[DFT (r2SCAN)] (112)-oriented Fe₂Al₃ surface (C2/m): E_surf = 1.5 J/m²
[DFT (r2SCAN)] Nb₂CSe₂ (R3̄m): heat of formation = -0.9 eV per atom